Computed values

Compound	Space group	Method	Result
C13H9BCl3N	P-1	r2SCAN+rVV10	unsigned quadrupole coupling constant (QCC) of N 2.05 MHz; max. NQR freq. (N) 1.94 MHz
ScZr₂Co₃	P4/mmm, #123	r²SCAN	unsigned quadrupole coupling constant (QCC) of Zr 1.87 MHz; max. NQR freq. (Zr) 0.562 MHz
TiRuGa	I4mm	r²SCAN	unsigned quadrupole coupling constant (QCC) of Ru 91.4 MHz; max. NQR freq. (Ru) 27.4 MHz; principal component of the electric field gradient at the gallium site -4.10 ×10²¹ V/m²; gallium electric field gradient (EFG) asymmetry parameter 0.00; unsigned quadrupole coupling constant (QCC) of Ga 17.0 MHz; max. NQR freq. (Ga) 8.48 MHz
K₂BO₂(OH)	Pnma, #62	r²SCAN	unsigned quadrupole coupling constant (QCC) of B 2.46 MHz; max. NQR freq. (B) 1.32 MHz
CrCoP₂	Pmn2₁, #31	r²SCAN	unsigned quadrupole coupling constant (QCC) of Co 4.09 MHz; max. NQR freq. (Co) 0.828 MHz
RbK₂CrF₈	P2/m, #10	r2SCAN+U	unsigned quadrupole coupling constant (QCC) of K 1.95 MHz; max. NQR freq. (K) 1.12 MHz; principal component of the electric field gradient at the chromium site -11.6 ×10²¹ V/m²; chromium electric field gradient (EFG) asymmetry parameter 0.09; unsigned quadrupole coupling constant (QCC) of Cr 42.0 MHz; max. NQR freq. (Cr) 21.0 MHz
HfVSi	I4/mmm	r²SCAN	unsigned quadrupole coupling constant (QCC) of V 1.43 MHz; max. NQR freq. (V) 0.297 MHz; principal component of the electric field gradient at the silicon site -0.11 ×10²¹ V/m²; silicon electric field gradient (EFG) asymmetry parameter 0.00
PuOCl2	Immm	r2SCAN+rVV10	unsigned quadrupole coupling constant (QCC) of Cl 13.5 MHz; max. NQR freq. (Cl) 6.91 MHz